Simulation summary

formula, case, theory, remark, result
amorphous In-Ga-Zn oxide (In:Ga:Zn = 1:3:6), "Ga atom (bonded to 4 O; 3.50 Å from the defect) at interstitial H (charge -1; as H on metal; nearest metals Zn at 1.6 Å, Zn at 1.9 Å, Zn at 2.7 Å, Ga at 2.9 Å and Zn at 3.3 Å)", r2SCAN meta-GGA, "not checked against measurements; a learned potential made the glass; usually not the lowest form at this charge; includes a lasting rearrangement of the glass; without the cell's charged background, about 0.2 eV higher per unit of positive charge; with the core hole its sign may differ", initial-state Ga 1s binding energy relative to the average for gallium in the defect-free film 0.15 eV; initial-state Ga 1s core-level shift (CLS) from the same atom's binding energy in the pristine structure 0.05 eV
amorphous Ga-Zn oxide (Ga:Zn = 5:1), "Ga atom (bonded to 4 O; to 5 O without the defect; 3.77 Å from the defect) at an O vacancy (charge 0; the missing O was bonded to 3 Ga; nearest metals Ga at 1.5 Å, Ga at 1.8 Å, Ga at 2.4 Å, Zn at 3.2 Å and Ga at 3.5 Å)", r2SCAN meta-GGA, not checked against measurements; a learned potential made the glass; with the core hole its sign may differ, initial-state Ga 1s binding energy relative to the average for gallium in the defect-free film 0.18 eV; initial-state Ga 1s core-level shift (CLS) from the same atom's binding energy in the pristine structure 0.24 eV
"indium gallium oxide (amorphous, 1 In per 2 Ga)", "Ga atom (bonded to 6 O; 3.81 Å from the defect) at an O vacancy (charge +2; the missing O was bonded to 2 Ga; nearest metals Ga at 1.9 Å, Ga at 2.7 Å, Ga at 2.8 Å, In at 2.8 Å and Ga at 3.1 Å)", r2SCAN meta-GGA, "not checked against measurements; a learned potential made the glass; without the cell's charged background, about 0.2 eV higher per unit of positive charge; with the core hole its sign may differ", initial-state Ga 1s binding energy relative to the average for gallium in the defect-free film -0.23 eV; initial-state Ga 1s core-level shift (CLS) from the same atom's binding energy in the pristine structure 0.18 eV
"gallium zinc oxide (amorphous, 2 Ga per 1 Zn)", "Ga atom (bonded to 4 O; 3.26 Å from the defect) at an O vacancy holding two H (charge +2; as one H on metal and a hydroxyl; the missing O was bonded to 2 Ga and 2 Zn; nearest metals Ga at 1.7 Å, Ga at 2.3 Å, Zn at 2.4 Å, Zn at 2.5 Å and Ga at 3.5 Å)", r2SCAN meta-GGA, "not checked against measurements; a learned potential made the glass; without the cell's charged background, about 0.2 eV higher per unit of positive charge; with the core hole its sign may differ", initial-state Ga 1s binding energy relative to the average for gallium in the defect-free film -0.08 eV; initial-state Ga 1s core-level shift (CLS) from the same atom's binding energy in the pristine structure 0.10 eV
InGaZnO4 with an amorphous structure, "Ga atom (bonded to 4 O; 3.54 Å from the defect) at interstitial H (charge +1; as a hydroxyl; nearest metals Ga at 2.6 Å, In at 2.7 Å, In at 2.7 Å, Ga at 3.0 Å and Zn at 3.4 Å)", r2SCAN meta-GGA, "not checked against measurements; a learned potential made the glass; includes a lasting rearrangement of the glass; without the cell's charged background, about 0.2 eV higher per unit of positive charge; with the core hole its sign may differ", initial-state Ga 1s binding energy relative to the average for gallium in the defect-free film -0.06 eV; initial-state Ga 1s core-level shift (CLS) from the same atom's binding energy in the pristine structure -0.04 eV
"gallium zinc oxide (amorphous, 1 Ga per 5 Zn)", "Ga atom (neighbours O at 1.82, 1.82, 1.83 and 1.93 Å; nearest metal Zn at 3.04 Å; 2.48 Å from the defect) at interstitial H (charge +1; as a hydroxyl; nearest metals Ga at 2.5 Å, Zn at 2.6 Å, Zn at 2.9 Å, Zn at 2.9 Å and Zn at 3.0 Å)", r2SCAN meta-GGA, "not checked against measurements; a learned potential made the glass; without the cell's charged background, about 0.2 eV higher per unit of positive charge; with the core hole its sign may differ", initial-state Ga 1s binding energy relative to the average for gallium in the defect-free film 0.56 eV; initial-state Ga 1s core-level shift (CLS) from the same atom's binding energy in the pristine structure 0.54 eV
"indium gallium oxide (amorphous, 1 In per 1 Ga)", "Ga atom (neighbours O at 1.82, 1.84 and 1.89 Å; H at 1.58 Å; nearest metal Ga at 2.98 Å; 1.58 Å from the defect) at an O vacancy holding two H (charge +2; as one H on metal and a hydroxyl; the missing O was bonded to 2 In and 1 Ga; nearest metals Ga at 1.8 Å, In at 2.3 Å, In at 2.9 Å, In at 3.7 Å and Ga at 3.7 Å)", r2SCAN meta-GGA, "not checked against measurements; a learned potential made the glass; without the cell's charged background, about 0.2 eV higher per unit of positive charge; with the core hole its sign may differ", initial-state Ga 1s binding energy relative to the average for gallium in the defect-free film 0.26 eV; initial-state Ga 1s core-level shift (CLS) from the same atom's binding energy in the pristine structure 0.34 eV
Ga2O3 with an amorphous structure, "Ga atom (neighbours O at 1.83, 1.83, 1.86 and 1.90 Å; nearest metal Ga at 3.07 Å), defect-free, melt-quenched sample 5", r2SCAN meta-GGA, not checked against measurements; a learned potential made the glass, initial-state Ga 1s binding energy relative to the average for gallium in the defect-free film 0.13 eV
"amorphous multicomponent oxide with In, Ga and Zn cations in a mole ratio of 1:3:2", "Ga atom (with a share of the trapped electrons; neighbours O at 1.84, 1.95 and 2.05 Å; nearest metal Zn at 2.45 Å; 1.38 Å from the defect) at an O vacancy (charge 0; the missing O was bonded to 1 Ga and 3 Zn; nearest metals Zn at 1.2 Å, Ga at 1.4 Å, Zn at 3.0 Å, Zn at 3.2 Å and Ga at 3.2 Å)", r2SCAN meta-GGA, not checked against measurements; a learned potential made the glass; includes a lasting rearrangement of the glass; with the core hole its sign may differ, initial-state Ga 1s binding energy relative to the average for gallium in the defect-free film -0.23 eV; initial-state Ga 1s core-level shift (CLS) from the same atom's binding energy in the pristine structure -0.01 eV
"indium gallium oxide (amorphous, 1 In per 5 Ga)", "Ga atom (bonded to 5 O; 3.46 Å from the defect) at an O vacancy holding one H (charge +1; as H on metal; the missing O was bonded to 1 In and 2 Ga; nearest metals Ga at 1.7 Å, Ga at 1.8 Å, In at 2.6 Å, Ga at 3.3 Å and In at 3.7 Å)", r2SCAN meta-GGA, "not checked against measurements; a learned potential made the glass; without the cell's charged background, about 0.2 eV higher per unit of positive charge; with the core hole its sign may differ", initial-state Ga 1s binding energy relative to the average for gallium in the defect-free film 0.03 eV; initial-state Ga 1s core-level shift (CLS) from the same atom's binding energy in the pristine structure 0.03 eV
amorphous In-Ga oxide (In:Ga = 2:1), "Ga atom (bonded to 5 O; 3.74 Å from the defect) at an O vacancy (charge +2; the missing O was bonded to 2 In and 2 Ga; nearest metals In at 2.1 Å, Ga at 2.2 Å, In at 2.2 Å, Ga at 2.5 Å and Ga at 3.7 Å)", r2SCAN meta-GGA, "not checked against measurements; a learned potential made the glass; without the cell's charged background, about 0.2 eV higher per unit of positive charge; with the core hole its sign may differ", initial-state Ga 1s binding energy relative to the average for gallium in the defect-free film 0.58 eV; initial-state Ga 1s core-level shift (CLS) from the same atom's binding energy in the pristine structure 0.10 eV
amorphous In-Ga-Zn oxide (In:Ga:Zn = 3:2:1), "Ga atom (bonded to 4 O; 2.73 Å from the defect) at interstitial H (charge +1; as a hydroxyl; nearest metals Ga at 2.4 Å, In at 2.6 Å, Ga at 2.7 Å, Ga at 3.1 Å and Ga at 3.2 Å)", r2SCAN meta-GGA, "not checked against measurements; a learned potential made the glass; includes a lasting rearrangement of the glass; without the cell's charged background, about 0.2 eV higher per unit of positive charge; with the core hole its sign may differ", initial-state Ga 1s binding energy relative to the average for gallium in the defect-free film 0.14 eV; initial-state Ga 1s core-level shift (CLS) from the same atom's binding energy in the pristine structure 0.05 eV
"amorphous multicomponent oxide with In, Ga and Zn cations in a mole ratio of 3:1:1", "Ga atom (bonded to 4 O; 2.85 Å from the defect) at an O vacancy holding one H (charge -1; as H on metal; the missing O was bonded to 3 In and 1 Zn; nearest metals In at 2.0 Å, Zn at 2.2 Å, In at 2.3 Å, In at 2.3 Å and Ga at 3.0 Å)", r2SCAN meta-GGA, "not checked against measurements; a learned potential made the glass; it may ionize in a larger cell; metals trap two of the electrons, and in HSE06 such forms are almost never as stable as charge +1; includes a lasting rearrangement of the glass; without the cell's charged background, about 0.2 eV higher per unit of positive charge; with the core hole its sign may differ", initial-state Ga 1s binding energy relative to the average for gallium in the defect-free film -0.32 eV; initial-state Ga 1s core-level shift (CLS) from the same atom's binding energy in the pristine structure -0.02 eV
amorphous In-Ga-Zn oxide (In:Ga:Zn = 2:3:1), "Ga atom (bonded to 5 O; 3.31 Å from the defect) at interstitial H (charge +1; as a hydroxyl; nearest metals Ga at 2.3 Å, Ga at 2.5 Å, Ga at 2.5 Å, Ga at 2.9 Å and Zn at 3.0 Å)", r2SCAN meta-GGA, "not checked against measurements; a learned potential made the glass; includes a lasting rearrangement of the glass; without the cell's charged background, about 0.2 eV higher per unit of positive charge; with the core hole its sign may differ", initial-state Ga 1s binding energy relative to the average for gallium in the defect-free film 0.03 eV; initial-state Ga 1s core-level shift (CLS) from the same atom's binding energy in the pristine structure 0.11 eV
"amorphous multicomponent oxide with In, Ga and Zn cations in a mole ratio of 1:4:1", "Ga atom (bonded to 5 O; 3.63 Å from the defect) at an O vacancy holding one H (charge -1; as H on metal; the missing O was bonded to 1 In and 2 Ga; nearest metals In at 1.8 Å, Ga at 1.8 Å, Ga at 2.4 Å, Ga at 3.2 Å and Ga at 3.3 Å)", r2SCAN meta-GGA, "not checked against measurements; a learned potential made the glass; metals trap two of the electrons, and in HSE06 such forms are almost never as stable as charge +1; without the cell's charged background, about 0.2 eV higher per unit of positive charge; with the core hole its sign may differ", initial-state Ga 1s binding energy relative to the average for gallium in the defect-free film -0.33 eV; initial-state Ga 1s core-level shift (CLS) from the same atom's binding energy in the pristine structure -0.01 eV
"amorphous multicomponent oxide with In, Ga and Zn cations in a mole ratio of 1:2:1", "Ga atom (bonded to 4 O; to 5 O without the defect; 2.29 Å from the defect) at an O vacancy (charge +2; the missing O was bonded to 1 In, 2 Ga and 1 Zn; nearest metals In at 2.2 Å, Ga at 2.3 Å, Ga at 2.3 Å, Zn at 2.4 Å and Ga at 3.2 Å)", r2SCAN meta-GGA, "not checked against measurements; a learned potential made the glass; includes a lasting rearrangement of the glass; without the cell's charged background, about 0.2 eV higher per unit of positive charge; with the core hole its sign may differ", initial-state Ga 1s binding energy relative to the average for gallium in the defect-free film 0.31 eV; initial-state Ga 1s core-level shift (CLS) from the same atom's binding energy in the pristine structure 0.36 eV
"amorphous multicomponent oxide with In, Ga and Zn cations in a mole ratio of 5:1:6", "Ga atom (bonded to 4 O; 3.93 Å from the defect) at an O vacancy (charge +2; the missing O was bonded to 1 In and 3 Zn; nearest metals Zn at 2.2 Å, In at 2.3 Å, Zn at 2.3 Å, Zn at 2.9 Å and Zn at 3.7 Å)", r2SCAN meta-GGA, "not checked against measurements; a learned potential made the glass; includes a lasting rearrangement of the glass; without the cell's charged background, about 0.2 eV higher per unit of positive charge; with the core hole its sign may differ", initial-state Ga 1s binding energy relative to the average for gallium in the defect-free film 0.20 eV; initial-state Ga 1s core-level shift (CLS) from the same atom's binding energy in the pristine structure 0.43 eV
"gallium zinc oxide (amorphous, 1 Ga per 1 Zn)", "Ga atom (bonded to 5 O; 2.76 Å from the defect) at interstitial H (charge +1; as a hydroxyl; nearest metals Ga at 2.3 Å, Zn at 2.4 Å, Zn at 2.5 Å, Ga at 2.7 Å and Ga at 2.8 Å)", r2SCAN meta-GGA, "not checked against measurements; a learned potential made the glass; without the cell's charged background, about 0.2 eV higher per unit of positive charge; with the core hole its sign may differ", initial-state Ga 1s binding energy relative to the average for gallium in the defect-free film 0.02 eV; initial-state Ga 1s core-level shift (CLS) from the same atom's binding energy in the pristine structure 0.22 eV
"gallium zinc oxide (amorphous, 1 Ga per 2 Zn)", "Ga atom (bonded to 4 O; 3.12 Å from the defect) at an O vacancy (charge +2; the missing O was bonded to 1 Ga and 3 Zn; nearest metals Zn at 2.1 Å, Ga at 2.3 Å, Zn at 2.5 Å, Zn at 2.7 Å and Zn at 2.9 Å)", r2SCAN meta-GGA, "not checked against measurements; a learned potential made the glass; includes a lasting rearrangement of the glass; without the cell's charged background, about 0.2 eV higher per unit of positive charge; with the core hole its sign may differ", initial-state Ga 1s binding energy relative to the average for gallium in the defect-free film 0.71 eV; initial-state Ga 1s core-level shift (CLS) from the same atom's binding energy in the pristine structure 0.37 eV